Relaxed structures from a DFT study of As on Se's site in MgZnSe2 (P-4m2)

They can include metastable forms and reference structures, such as a clean host or a free molecule. Learned potentials proposed many of the starting structures, and made any amorphous part.

A periodic cell (AsMg12Se23Zn12, charge -1), relaxed in r2SCAN+rVV10 with forces of up to 0.15 eV/Å left:
48
Lattice="-4.0806 -8.1612 -5.8158 4.0806 -8.1612 5.8158 -8.1612 4.0806 5.8158" pbc="T T T"
Zn -6.009 -6.119 -2.989
Zn -2.148 -6.116 -2.985
Zn -2.051 -10.178 -2.899
Se -2.047 -12.228 -1.543
Se -6.138 -8.159 -1.508
Se -2.017 -8.153 -1.512
Se -6.151 -4.08 -1.514
Se -2.024 -4.082 -1.518
Mg -0.009 -16.31 0.01
Mg -4.065 -12.26 0.009
Mg -0.003 -12.261 0.01
Mg -8.163 -8.157 0.007
Mg -4.074 -8.169 -0.028
Mg -8.184 -4.051 0.005
Mg -4.084 -4.065 -0.036
Mg -0.003 -4.096 -0.004
As 0.003 -14.286 1.454
Se -4.082 -10.201 1.518
Se -0.012 -10.184 1.514
Se -8.166 -6.107 1.52
Se -4.072 -6.114 1.496
Se 0.003 -6.125 1.524
Se 0.003 -2.069 1.515
Se -4.062 -2.04 1.522
Se -8.151 -2.034 1.55
Zn -6.12 -10.209 2.915
Zn -2.037 -10.215 2.914
Zn 2.014 -10.221 2.908
Zn -6.11 -6.115 2.886
Zn -2.043 -6.121 2.903
Zn 2.037 -6.125 2.928
Zn -6.105 -2.035 2.896
Zn -2.022 -2.023 2.919
Se -6.13 -12.263 4.273
Se -2.046 -8.158 4.294
Se 2.029 -8.181 4.276
Se -6.118 -8.145 4.265
Se -6.107 -4.079 4.288
Se -2.036 -4.083 4.297
Se -6.12 -0.002 4.296
Mg -4.096 -8.184 5.816
Mg 0.007 -8.149 5.818
Mg -8.154 -4.081 5.814
Mg -4.076 -4.088 5.821
Se -4.098 -6.135 7.332
Se -4.087 -2.043 7.342
Se -0.004 -6.128 7.351
Zn -2.042 -6.13 8.702

A periodic cell (AsMg12Se23Zn12, charge +1), relaxed in r2SCAN+rVV10:
48
Lattice="-4.0806 -8.1612 -5.8158 4.0806 -8.1612 5.8158 -8.1612 4.0806 5.8158" pbc="T T T"
Se -4.105 -9.275 -4.101
As -4.082 -6.703 -4.084
Zn -2.01 -10 -2.773
Zn -6.137 -6.2 -2.828
Se -2.094 -12.213 -1.615
Se -2.123 -4.101 -1.589
Se -6.112 -4.109 -1.524
Se -6.239 -8.106 -1.299
Se -1.951 -8.103 -1.289
Mg -8.135 -4.077 0.027
Mg -4.106 -4.081 0.036
Mg -4.098 -8.117 0.071
Mg -8.277 -8.134 0.162
Se -0.015 -10.451 1.48
Se -4.025 -10.209 1.489
Se -0.046 -6.083 1.508
Se -4.059 -2.018 1.533
Se -8.213 -6.064 1.611
Se -4.136 -6.089 1.589
Se -8.131 -2.043 1.557
Zn -6.045 -10.204 2.83
Zn -2.027 -10.244 2.91
Zn -2.086 -6.082 2.916
Zn -10.162 -2.158 2.938
Zn -6.092 -2.056 2.922
Zn -6.165 -6.12 2.98
Zn -2.12 -1.832 3.01
Se 1.895 -8.205 4.092
Se -5.977 -12.27 4.162
Se -2.036 -8.166 4.237
Se -1.975 -3.988 4.211
Se -6.119 -8.228 4.29
Se -6.099 -4.072 4.34
Se -6.093 0.038 4.273
Mg -8.203 -0.255 5.539
Mg -8.212 -8.364 5.692
Mg -4.054 -8.206 5.791
Mg -0.016 -8.177 5.786
Mg -4 -4.062 5.766
Mg 0.005 -4.088 5.804
Mg -8.053 -4.185 5.961
Se -4.044 -6.133 7.27
Se 0.059 -6.146 7.297
Se -4.073 -2.077 7.367
Zn -6.102 -6.203 8.591
Zn -1.995 -6.144 8.612
Zn -6.157 -2.01 8.643
Mg -4.095 -3.937 11.073

A periodic cell (AsMg12Se23Zn12, charge +1, net moment 2 μB), relaxed in r2SCAN+rVV10 with forces of up to 0.11 eV/Å left:
48
Lattice="-4.0806 -8.1612 -5.8158 4.0806 -8.1612 5.8158 -8.1612 4.0806 5.8158" pbc="T T T"
Zn -6.165 -6.104 -2.784
Zn -2.03 -6.112 -2.757
Se -2.083 -12.248 -1.599
Se -6.12 -8.172 -1.513
Se -2.044 -8.192 -1.482
Se -6.111 -4.05 -1.493
Se -2.029 -4.039 -1.482
Mg -8.175 -8.158 0.021
Mg -4.087 -8.164 0.036
Mg 0.015 -8.209 0.027
Mg -8.174 -4.076 0.034
Mg -4.074 -4.072 0.044
Mg 0.024 -4.035 0.033
Se 0.016 -10.316 1.514
Se -4.053 -10.22 1.514
Se -8.16 -6.119 1.533
Se -4.081 -6.121 1.536
Se -0.02 -6.123 1.494
Se -4.116 -2.026 1.547
Se -0.015 -1.928 1.515
As 0.019 -14.296 1.638
Se -8.221 -2.035 1.562
Zn -6.095 -10.203 2.866
Zn -2.028 -10.199 2.899
Zn -10.204 -6.096 2.887
Zn -6.116 -6.118 2.908
Zn -2.037 -6.123 2.905
Zn -6.145 -2.045 2.941
Zn -2.059 -2.035 2.897
Se -6.073 -12.241 4.248
Se 1.998 -8.169 4.218
Se -6.083 -8.18 4.26
Se -2.031 -8.168 4.278
Se -6.13 -4.091 4.297
Se -2.031 -4.073 4.264
Se -6.12 0.013 4.287
Mg -8.179 -8.181 5.65
Mg -4.064 -8.173 5.814
Mg 0.004 -8.176 5.804
Mg -4.064 -4.076 5.791
Mg 0.002 -4.078 5.792
Se -4.041 -6.12 7.317
Se 0.063 -6.121 7.326
Se -4.068 -2.049 7.329
Zn -6.082 -6.145 8.687
Zn -2.009 -6.133 8.705
Zn -6.135 -2.048 8.66
Mg -4.095 -4.062 11.46

A periodic cell (AsMg12Se23Zn12, charge +3), relaxed in r2SCAN+rVV10:
48
Lattice="-4.0806 -8.1612 -5.8158 4.0806 -8.1612 5.8158 -8.1612 4.0806 5.8158" pbc="T T T"
Zn -6.162 -5.814 -2.53
Se -6.073 -8.01 -1.536
Se -2.001 -4.076 -1.505
Se -1.99 -8.193 -1.389
Se -6.138 -3.819 -1.356
Se -1.967 -12.894 -1.066
Mg -8.123 -8.164 0.014
Mg -4.112 -8.15 0.065
Mg -8.186 -4.118 0.095
Mg -4.025 -4.062 0.055
As -1.596 -14.302 0.924
Se -0.011 -10.277 1.505
Se -4.083 -10.241 1.505
Se -4.017 -6.097 1.514
Se -4.007 -2.026 1.545
Se -8.072 -6.169 1.612
Se 0.04 -6.04 1.554
Se -8.087 -2.053 1.558
Se 0.013 -1.943 1.557
Zn -10.143 -5.6 2.582
Zn -2.067 -10.122 2.847
Zn -6.106 -10.22 2.881
Zn -2.007 -6.04 2.902
Zn -6.017 -2.055 2.907
Zn -2.033 -1.917 2.946
Zn -5.953 -6.063 2.953
Zn -9.619 -2.059 3.346
Se 1.952 -8.468 4.032
Se -5.944 -8.18 4.232
Se -2.022 -8.11 4.191
Se -2.006 -3.989 4.246
Se -6.099 -4.061 4.326
Se -6.076 -0.012 4.315
Se -6.172 -12.174 4.402
Mg -8.03 -7.635 5.363
Mg 0.002 -8.336 5.646
Mg 3.829 -8.268 5.639
Mg -3.951 -8.204 5.808
Mg -4.024 -4.044 5.781
Mg -0.143 -4.125 5.896
Mg -8.097 0.063 5.86
Mg -8.053 -4.053 5.955
Se 0.049 -6.316 7.262
Se -3.934 -6.132 7.257
Se -4.049 -2.043 7.349
Zn -6.029 -6.349 8.483
Zn -6.085 -2.316 8.632
Zn -2.283 -6.09 9.006

A periodic cell (AsMg12Se23Zn12, net moment 1 μB), relaxed in r2SCAN+rVV10:
48
Lattice="-4.0806 -8.1612 -5.8158 4.0806 -8.1612 5.8158 -8.1612 4.0806 5.8158" pbc="T T T"
Zn -2.043 -10.153 -2.908
Zn -6.106 -6.109 -2.901
Zn -2.049 -6.109 -2.882
Se -2.076 -12.244 -1.587
Se -6.143 -8.158 -1.494
Se -2.008 -8.163 -1.48
Se -6.158 -4.072 -1.486
Se -2.022 -4.063 -1.476
Mg -8.172 -8.151 0.027
Mg -4.079 -8.156 -0.006
Mg -8.189 -4.054 0.042
Mg -4.094 -4.065 0.005
Mg 0.012 -4.017 0.037
Se 0 -10.341 1.505
Se -4.057 -10.213 1.493
Se -8.16 -6.109 1.542
Se -4.078 -6.115 1.515
Se -0.012 -6.125 1.489
Se -4.082 -2.032 1.54
Se -0.002 -1.906 1.516
As 0.007 -14.285 1.64
Se -8.143 -2.027 1.571
Zn -6.089 -10.21 2.868
Zn -2.039 -10.234 2.909
Zn -6.106 -6.108 2.905
Zn -2.039 -6.127 2.895
Zn -6.11 -2.037 2.943
Zn -2.041 -2.007 2.912
Se 1.992 -8.173 4.234
Se -6.096 -12.241 4.259
Se -6.078 -8.173 4.254
Se -2.032 -8.174 4.27
Se -6.107 -4.09 4.313
Se -2.021 -4.075 4.266
Se -6.125 0.013 4.318
Mg -8.164 -8.259 5.675
Mg -4.063 -8.187 5.819
Mg -0.007 -8.161 5.821
Mg -8.134 -4.147 5.847
Mg -4.05 -4.09 5.806
Mg 0.006 -4.106 5.809
Se -4.079 -6.133 7.328
Se -0.006 -6.128 7.347
Se -4.072 -2.051 7.332
Zn -6.117 -6.168 8.708
Zn -2.041 -6.138 8.714
Zn -6.138 -2.05 8.676
Mg -4.098 -3.986 11.497

A periodic cell (AsMg12Se23Zn12, charge +2, net moment 1 μB), relaxed in r2SCAN+rVV10:
48
Lattice="-4.0806 -8.1612 -5.8158 4.0806 -8.1612 5.8158 -8.1612 4.0806 5.8158" pbc="T T T"
Zn -6.381 -5.959 -2.948
Se -6.128 -8.018 -1.582
Se -2.028 -4.103 -1.482
Se -6.118 -4.014 -1.536
Se -2.002 -8.157 -1.426
Se -1.911 -12.929 -0.948
Mg -4.151 -8.09 0.002
Mg -8.121 -4.129 -0.014
Mg -4.102 -4.07 0.012
Mg 0.021 -4.032 0.094
As -0.833 -14.158 0.891
Se -4.076 -10.159 1.473
Se -4.016 -6.081 1.526
Se -8.082 -2.069 1.496
Se -4.045 -2.045 1.542
Se -0.051 -10.181 1.561
Se -8.079 -6.158 1.552
Se 0.066 -6.056 1.62
Se 0.009 -1.927 1.559
Zn -10.132 -5.605 2.565
Zn -6.101 -10.25 2.848
Zn -2.119 -10.146 2.922
Zn -5.997 -6.065 2.928
Zn -2.008 -6.077 2.94
Zn -6.044 -2.048 2.928
Zn -2.06 -1.94 2.959
Zn -9.638 -2.042 3.262
Se -5.958 -8.181 4.188
Se -6.059 -12.253 4.265
Se 1.966 -8.393 4.254
Se -2.02 -8.127 4.269
Se -6.103 -4.071 4.321
Se -1.984 -4.01 4.271
Se -6.167 -0.04 4.341
Mg -7.912 -7.753 5.587
Mg -4.007 -8.154 5.818
Mg -0.033 -8.191 5.827
Mg -4.027 -4.082 5.8
Mg -4.085 -0.02 5.787
Mg -8.07 -4.019 5.928
Mg -0.113 -4.121 5.959
Se -4.133 -6.13 7.317
Se -4.068 -2.051 7.344
Se -0.26 -6.191 7.379
Zn -6.139 -6.258 8.644
Zn -6.046 -2.311 8.72
Zn -2.204 -6.182 8.806
Mg -4.078 -4.159 11.411

A periodic cell (AsMg12Se23Zn12, charge +5), relaxed in r2SCAN+rVV10 with forces of up to 0.16 eV/Å left:
48
Lattice="-4.0806 -8.1612 -5.8158 4.0806 -8.1612 5.8158 -8.1612 4.0806 5.8158" pbc="T T T"
Zn -2.162 -10.188 -2.92
Zn -6.611 -6.136 -2.554
Zn -1.627 -6.11 -2.285
Se -2.204 -12.257 -1.611
Se -6.165 -8.198 -1.525
Se -6.076 -4.097 -1.49
Se -2.073 -8.233 -1.426
Se -2.051 -3.991 -1.399
Mg -4.166 -8.136 0.024
Mg -8.124 -8.16 0.079
Mg -7.981 -4.184 0.129
Mg -4.088 -4.176 0.106
Mg -0.077 -4.059 0.227
Mg -0.133 -8.182 0.254
Se -8.474 -1.976 1.443
Se -4.041 -10.2 1.488
Se -0.081 -10.355 1.582
Se -4.087 -6.19 1.645
Se -0.085 -6.114 1.612
Se -4.193 -2.074 1.554
Se -0.082 -1.897 1.565
Se -8.184 -6.163 1.666
Zn -6.116 -10.203 2.593
Zn -6.098 -5.661 2.72
Zn 1.918 -10.218 2.904
Zn 1.982 -6.123 2.876
Zn -2.144 -2.064 2.893
Zn -2.121 -10.218 2.959
Zn -2.044 -6.122 3.042
Zn -5.707 -2.048 3.364
Se 1.912 -8.154 4.214
Se -2.005 -8.203 4.319
Se -2.119 -4.052 4.295
Se -6.061 -8.385 4.407
Se -6.022 -11.966 4.454
Se -6.245 -4.082 4.482
Se -6.188 0.021 4.458
Mg -8.29 -7.468 5.247
Mg -3.93 -7.957 5.84
Mg -0.092 -4.041 5.786
Mg 0.006 -8.197 5.858
Mg -4.07 -4.078 5.863
As -6.518 -10.165 6.033
Se -0.045 -6.096 7.324
Se -4.149 -2.045 7.361
Se -4.125 -6.058 7.471
Zn -2.045 -6.628 8.456
Mg -4.164 -4.737 11.078

A periodic cell (AsMg12Se23Zn12, charge +4, net moment 1 μB), relaxed in r2SCAN+rVV10 with forces of up to 0.13 eV/Å left:
48
Lattice="-4.0806 -8.1612 -5.8158 4.0806 -8.1612 5.8158 -8.1612 4.0806 5.8158" pbc="T T T"
Zn -6.388 -6.134 -2.288
Se -1.973 -12.471 -1.487
Se -2.06 -4.088 -1.484
Se -6.074 -4.005 -1.391
Se -1.936 -8.298 -1.334
Se -6.116 -8.238 -1.321
Mg -4.111 -12.203 0.034
Mg -8.112 -4.16 0.122
Mg -4.041 -4.065 0.136
Mg -0.006 -3.94 0.051
Mg -4.058 -8.228 0.152
As -1.029 -13.562 0.422
Mg 0.115 -8.115 0.36
Se -0.057 -10.488 1.367
Se -0.142 -1.782 1.489
Se -4.066 -10.273 1.615
Se -3.937 -6.144 1.553
Se -0.006 -5.966 1.583
Se -8.166 -2.108 1.587
Se -4.107 -2.023 1.645
Se -8.122 -6.199 1.712
Zn -10.298 -5.573 2.497
Zn -6.12 -10.218 2.926
Zn -1.997 -10.207 2.873
Zn -5.771 -6.248 3.02
Zn -1.976 -6.154 3.018
Zn -6.148 -2.145 2.977
Zn -2.107 -2.028 3.004
Zn -9.651 -2.095 3.418
Se 1.956 -8.401 4.047
Se -6.041 -12.283 4.328
Se -1.999 -8.217 4.308
Se -1.998 -4.086 4.313
Se -6.192 -8.247 4.377
Se -6.185 -4.212 4.384
Se -6.114 -0.059 4.351
Mg -8.194 -6.619 4.523
Mg 0.076 -8.334 5.741
Mg -4.066 -8.279 5.793
Mg -4.047 -4.121 5.799
Mg -4.14 -0.075 5.959
Se 0.893 -6.173 7.092
Se -4.035 -6.211 7.25
Se -4.05 -2.145 7.375
Zn -6.131 -6.36 8.478
Zn -6.111 -2.256 8.604
Zn -2.515 -6.177 9.055
Mg -4.194 -4.032 11.321

A periodic cell (AsMg12Se23Zn12, charge +4, net moment 1 μB), relaxed in r2SCAN+rVV10 with forces of up to 0.17 eV/Å left:
48
Lattice="-4.0806 -8.1612 -5.8158 4.0806 -8.1612 5.8158 -8.1612 4.0806 5.8158" pbc="T T T"
Zn -6.622 -6.166 -2.556
Se -6.061 -4.117 -1.516
Se -2.029 -4.083 -1.476
Se -6.113 -8.185 -1.429
Se -1.788 -12.455 -1.314
Se -1.903 -8.265 -1.3
As 0.017 -13.323 0.046
Mg -8.107 -4.154 -0.003
Mg -4.02 -12.311 0.127
Mg -4.109 -8.234 0.097
Mg -4.05 -4.17 0.056
Mg 0.022 -3.912 0.056
Mg 0.102 -8.014 0.494
Se -0.016 -10.394 1.422
Se -0.126 -1.781 1.513
Se -4.09 -10.259 1.583
Se -8.16 -6.209 1.635
Se -3.963 -6.195 1.598
Se -8.13 -2.174 1.576
Se -4.104 -2.169 1.619
Se -0.003 -5.871 1.694
Zn -10.309 -5.56 2.545
Zn -5.979 -5.779 2.673
Zn -6.134 -10.441 2.872
Zn -2.039 -10.245 2.877
Zn -6.104 -2.106 2.992
Zn -2.117 -2.045 3.003
Zn -1.989 -6.13 3.119
Zn -9.617 -2.074 3.398
Se 1.862 -8.296 4.2
Se -6.061 -12.401 4.303
Se -2.116 -8.256 4.305
Se -6.346 -8.413 4.444
Se -1.938 -4.055 4.371
Se -6.12 -0.085 4.362
Se -6.208 -4.19 4.456
Mg -8.167 -6.362 4.55
Mg -3.998 -4.197 5.84
Mg -4.119 -8.278 5.886
Mg -0.09 -8.341 5.851
Mg -4.096 -0.158 5.884
Se -0.028 -6.259 7.32
Se -4.069 -6.23 7.337
Se -4.09 -2.178 7.381
Zn -6.117 -6.235 8.61
Zn -2.063 -6.284 8.717
Zn -6.096 -2.17 8.725
Mg -4.175 -4.084 11.305

A periodic cell (AsMg12Se23Zn12, charge +3), relaxed in r2SCAN+rVV10 with forces of up to 0.14 eV/Å left:
48
Lattice="-4.0806 -8.1612 -5.8158 4.0806 -8.1612 5.8158 -8.1612 4.0806 5.8158" pbc="T T T"
As -3.573 -7.227 -3.272
Zn -1.993 -5.5 -2.787
Zn -6.8 -5.803 -2.682
Se -5.657 -7.888 -2.117
Se -2.166 -8.445 -1.692
Se -2.063 -12.42 -1.479
Se -6.227 -3.901 -1.453
Se -2.075 -3.73 -1.338
Mg -4.115 -8.146 0.03
Mg -8.269 -4.024 0.105
Mg -4.174 -4.038 0.055
Se -4.167 -10.175 1.5
Se -0.02 -6.215 1.527
Se -8.106 -6.15 1.504
Se -4.058 -6.107 1.483
Se 0.059 -2.362 1.49
Se -4.156 -1.986 1.541
Se -0.094 -10.216 1.556
Se -8.278 -1.986 1.644
Zn -2.036 -2.155 2.696
Zn -10.163 -6.47 2.816
Zn -6.17 -10.223 2.91
Zn -2.171 -10.064 2.893
Zn 1.979 -9.998 2.895
Zn -6.056 -6.17 2.883
Zn -2.052 -6.078 2.914
Zn -6.146 -2.075 2.94
Se -6.187 -4.131 4.245
Se -2.097 -4.012 4.24
Se -6.072 0.021 4.198
Se -6.145 -12.229 4.318
Se -6.056 -8.198 4.273
Se -2.074 -8.093 4.297
Se 2.071 -8.096 4.416
Mg -8.133 -7.81 5.537
Mg -4.133 -4.107 5.745
Mg -8.095 -0.203 5.723
Mg -0.044 -8.148 5.805
Mg -8.163 -4.099 5.803
Mg -0.08 -3.996 5.754
Mg -8.106 3.75 5.839
Mg -4.066 -8.145 5.862
Mg -4.345 -0.049 5.985
Se -0.214 -6.044 7.249
Se -4.2 -6.087 7.333
Se -4.088 -2.112 7.323
Zn -2.203 -6.046 8.699
Zn -6.119 -2.145 8.687

A periodic cell (AsMg12Se23Zn12, charge +2, net moment 1 μB), relaxed in r2SCAN+rVV10:
48
Lattice="-4.0806 -8.1612 -5.8158 4.0806 -8.1612 5.8158 -8.1612 4.0806 5.8158" pbc="T T T"
Zn -6.317 -5.968 -2.863
Se -2.171 -12.266 -1.69
Se -6.085 -8.066 -1.609
Se -2.118 -8.092 -1.649
Se -6.232 -4.046 -1.342
Se -1.931 -4.025 -1.296
Mg -8.104 -8.121 -0.061
Mg -4.091 -8.117 -0.034
Mg -8.281 -4.052 0.146
Mg -4.091 -4.025 0.06
Se -4.03 -10.196 1.436
Se -0.015 -6.196 1.532
Se -8.153 -6.143 1.541
Se -4.059 -6.106 1.489
Se -4.102 -1.986 1.546
Se -0.025 -1.922 1.546
Se -8.143 -1.976 1.581
Se -0.004 -10.978 1.756
As -0.042 -13.435 1.929
Zn -6.067 -10.188 2.791
Zn -10.197 -6.082 2.839
Zn -6.078 -6.104 2.832
Zn -2.073 -6.11 2.9
Zn -6.094 -2 2.947
Zn -2.09 -1.99 2.913
Zn -2.19 -10.277 3.008
Zn -10.122 -1.83 2.96
Se -6.088 -12.178 4.249
Se -5.968 -8.17 4.183
Se -2.007 -8.18 4.226
Se 1.939 -8.187 4.158
Se -2.054 -4.057 4.237
Se -6.078 -4.105 4.263
Se -6.113 0.034 4.324
Mg -8.164 -8.031 5.255
Mg -8.197 -3.752 5.484
Mg -4.005 -8.159 5.811
Mg -0.02 -8.155 5.811
Mg -4.052 -4.081 5.806
Mg -0.04 -4.082 5.769
Mg -8.036 0.021 5.981
Se -4.07 -6.119 7.333
Se -0.061 -6.095 7.303
Se -4.03 -2.014 7.272
Zn -6.069 -2.081 8.586
Zn -2.047 -6.119 8.732
Zn -6.008 -6.253 8.774
Mg -4.133 -4.411 11.268

A periodic cell (AsMg12Se23Zn12, charge +2, net moment 1 μB), relaxed in r2SCAN+rVV10:
48
Lattice="-4.0806 -8.1612 -5.8158 4.0806 -8.1612 5.8158 -8.1612 4.0806 5.8158" pbc="T T T"
Se -4.097 -9.352 -3.99
As -4.08 -6.903 -3.89
Zn -6.258 -6.223 -2.858
Zn -1.94 -10.024 -2.766
Se -2.152 -12.201 -1.629
Se -6.095 -4.138 -1.575
Se -2.144 -4.133 -1.649
Se -6.241 -8.134 -1.316
Se -1.928 -8.114 -1.277
Mg -8.089 -4.096 0.014
Mg -4.097 -4.107 0.003
Mg -4.094 -8.132 0.066
Mg -8.291 -8.126 0.159
Se -0.035 -10.341 1.542
Se -4.063 -10.203 1.503
Se -8.087 -2.056 1.528
Se -4.062 -2.045 1.502
Se -8.17 -6.065 1.605
Se -4.114 -6.097 1.557
Se -0.026 -6.068 1.56
Zn -6.085 -10.189 2.85
Zn -2.084 -10.224 2.928
Zn -2.095 -6.106 2.919
Zn -10.065 -2.192 2.911
Zn -6.062 -2.055 2.921
Zn -6.113 -6.1 2.964
Zn -2.187 -1.908 3.03
Se 1.904 -8.185 4.142
Se -5.969 -12.245 4.2
Se -1.996 -4.025 4.228
Se -6.079 -8.196 4.285
Se -2.055 -8.166 4.259
Se -6.109 -4.063 4.335
Se -6.086 0.038 4.262
Mg -8.213 -0.421 5.447
Mg -8.216 -7.944 5.519
Mg -4.054 -8.177 5.828
Mg -0.039 -8.19 5.791
Mg -4.023 -4.065 5.764
Mg -0.026 -4.065 5.82
Mg -8.025 -4.119 5.995
Se -4.057 -6.105 7.292
Se 0.002 -6.144 7.277
Se -4.061 -2.074 7.348
Zn -6.1 -6.174 8.609
Zn -2.021 -6.123 8.639
Zn -6.101 -2.018 8.65
Mg -4.083 -4.268 11.093

A periodic cell (AsMg12Se23Zn12, charge +3), relaxed in r2SCAN+rVV10 with forces of up to 0.12 eV/Å left:
48
Lattice="-4.0806 -8.1612 -5.8158 4.0806 -8.1612 5.8158 -8.1612 4.0806 5.8158" pbc="T T T"
Zn -6.6 -6.145 -2.591
Se -6.059 -4.094 -1.539
Se -2.047 -4.075 -1.512
Se -6.126 -8.177 -1.445
Se -1.93 -8.235 -1.337
Se -1.751 -12.591 -1.197
Mg -8.112 -4.195 -0.025
Mg -4.056 -4.186 0.04
Mg 0 -3.844 0.029
Mg -3.991 -12.324 0.124
Mg -4.115 -8.235 0.088
As 0.05 -13.473 0.258
Mg 0.094 -7.875 0.383
Se -0.039 -10.121 1.457
Se -0.113 -1.7 1.457
Se -4.094 -10.264 1.573
Se -8.175 -6.249 1.639
Se -3.998 -6.201 1.607
Se -8.106 -2.202 1.556
Se -4.082 -2.172 1.592
Se 0.006 -5.79 1.691
Zn -10.307 -5.571 2.545
Zn -6.027 -5.854 2.718
Zn -6.131 -10.453 2.895
Zn -2.04 -10.18 2.869
Zn 2.054 -6.258 2.946
Zn -6.077 -2.134 2.975
Zn -2.07 -2.038 2.958
Zn -1.986 -6.107 3.097
Zn -9.645 -2.057 3.337
Se 1.894 -8.319 4.21
Se -6.046 -12.463 4.271
Se -2.126 -8.213 4.324
Se -6.178 -4.192 4.434
Se -1.929 -4.034 4.371
Se -6.132 -0.117 4.354
Se -6.365 -8.533 4.515
Mg -8.186 -6.562 4.744
Mg -0.064 -8.347 5.816
Mg -3.99 -4.209 5.847
Mg -4.149 -8.296 5.871
Mg -4.107 -0.189 5.881
Se -4.079 -6.255 7.33
Se -0.033 -6.283 7.31
Se -4.098 -2.2 7.389
Zn -6.149 -6.2 8.582
Zn -2.064 -6.318 8.703
Mg -4.138 -3.844 11.295

A periodic cell (AsMg12Se23Zn12, charge +2, net moment 1 μB), relaxed in r2SCAN+rVV10 with forces of up to 0.13 eV/Å left:
48
Lattice="-4.0806 -8.1612 -5.8158 4.0806 -8.1612 5.8158 -8.1612 4.0806 5.8158" pbc="T T T"
Zn -6.298 -5.902 -3.021
Se -6.102 -7.975 -1.584
Se -2.032 -4.141 -1.493
Se -6.128 -4.006 -1.514
Se -1.923 -8.273 -1.348
Se -1.892 -12.834 -0.981
Mg -4.139 -8.149 0.008
Mg -8.116 -4.194 0.03
Mg -4.102 -4.072 0.01
Mg 0.019 -3.985 0.07
Mg 0.153 -8.07 0.308
As -0.703 -13.965 0.842
Se -0.046 -10.327 1.454
Se -4.098 -10.187 1.507
Se -3.97 -6.108 1.504
Se -8.082 -2.135 1.535
Se -0.064 -1.846 1.501
Se -4.062 -2.064 1.565
Se -8.102 -6.229 1.685
Se 0.064 -5.97 1.667
Zn -10.232 -5.575 2.513
Zn -6.104 -10.258 2.908
Zn -2.076 -10.155 2.877
Zn -5.845 -6.176 2.974
Zn -2.006 -6.081 2.992
Zn -6.051 -2.112 2.969
Zn -2.08 -1.912 2.988
Zn -9.612 -2.115 3.324
Se 1.925 -8.407 4.207
Se -6.053 -12.298 4.298
Se -6.083 -8.219 4.297
Se -2.066 -8.156 4.276
Se -2.003 -3.995 4.287
Se -6.127 -4.161 4.372
Se -6.134 -0.078 4.362
Mg -8.206 -6.985 4.812
Mg -4.07 -8.211 5.845
Mg -0.052 -8.216 5.819
Mg -4.023 -4.122 5.838
Mg -4.046 -0.051 5.81
Mg -0.11 -4.134 5.953
Se -4.089 -6.178 7.338
Se -0.205 -6.207 7.365
Se -4.06 -2.084 7.368
Zn -6.147 -6.3 8.585
Zn -2.142 -6.216 8.808
Zn -6.045 -2.264 8.765
Mg -4.129 -4.031 11.37

A periodic cell (AsMg24Se47Zn24, charge -1), relaxed in r2SCAN+rVV10:
96
Lattice="0 8.1612 11.6317 8.1612 -12.2419 0 8.1612 12.2419 0" pbc="T T T"
Mg 8.156 -8.182 0.024
Mg 4.075 -4.078 0.003
Mg 8.157 -4.069 0.005
Mg 12.239 -4.079 0.002
Mg 4.051 0.029 0.015
Mg 8.153 0.015 0.006
Mg 12.258 0.026 0.014
Mg 16.316 0.016 0.021
Mg 4.056 4.056 0.01
Mg 8.158 4.065 -0.001
Mg 12.26 4.054 0.012
As 8.165 -10.205 1.468
Se 8.16 -6.087 1.521
Se 4.073 -2.036 1.526
Se 8.161 -2.025 1.529
Se 12.246 -2.037 1.526
Se 4.083 2.042 1.548
Se 8.16 2.041 1.541
Se 4.071 6.119 1.521
Se 8.158 6.106 1.522
Se 12.247 6.119 1.523
Se 8.158 10.168 1.523
Se 12.239 2.042 1.551
Zn 1.92 2.042 2.829
Zn 14.407 2.042 2.826
Zn 6.133 -6.141 2.916
Zn 10.187 -6.141 2.915
Zn 6.114 -2.033 2.908
Zn 10.207 -2.035 2.909
Zn 6.11 2.039 2.903
Zn 10.213 2.037 2.899
Zn 6.112 6.115 2.901
Zn 10.205 6.116 2.902
Zn 6.132 10.221 2.919
Zn 10.187 10.222 2.917
Se 6.115 -4.076 4.284
Se 10.197 -4.078 4.285
Se 2.056 0 4.302
Se 6.128 0.003 4.3
Se 10.196 0.003 4.3
Se 14.266 0.002 4.299
Se 2.05 4.081 4.298
Se 6.124 4.08 4.292
Se 10.192 4.078 4.29
Se 14.263 4.079 4.295
Se 6.115 8.154 4.285
Se 10.201 8.156 4.285
Mg 8.155 -8.167 5.777
Mg 8.155 -4.089 5.816
Mg 4.072 -0.003 5.814
Mg 8.161 -0.004 5.828
Mg 12.25 -0.004 5.813
Mg 4.068 4.086 5.799
Mg 8.158 4.094 5.813
Mg 12.246 4.085 5.799
Mg 4.075 8.163 5.812
Mg 8.157 8.173 5.809
Mg 12.238 8.165 5.814
Mg 8.159 12.239 5.782
Se 8.158 -6.139 7.333
Se 8.159 -2.048 7.347
Se 4.078 2.05 7.328
Se 12.242 2.049 7.327
Se 8.16 2.055 7.337
Se 4.091 6.118 7.332
Se 8.159 6.133 7.346
Se 12.224 6.118 7.333
Se 4.07 10.198 7.347
Se 8.161 10.208 7.347
Se 12.249 10.2 7.349
Se 8.16 14.28 7.331
Zn 10.196 -2.044 8.747
Zn 6.111 2.043 8.714
Zn 10.208 2.041 8.714
Zn 2.043 6.119 8.708
Zn 6.116 6.132 8.728
Zn 10.201 6.131 8.729
Zn 14.274 6.116 8.707
Zn 6.115 10.202 8.723
Zn 10.205 10.201 8.725
Zn 6.121 14.276 8.712
Zn 10.2 14.277 8.713
Zn 6.124 -2.046 8.75
Se 6.117 0.022 10.089
Se 10.198 0.02 10.092
Se 2.038 4.076 10.096
Se 6.119 4.087 10.102
Se 10.196 4.085 10.101
Se 14.278 4.074 10.097
Se 2.04 8.136 10.091
Se 14.274 8.131 10.09
Se 6.109 8.166 10.117
Se 10.2 8.165 10.118
Se 6.112 12.244 10.109
Se 10.206 12.243 10.11
Mg 8.157 16.315 11.63
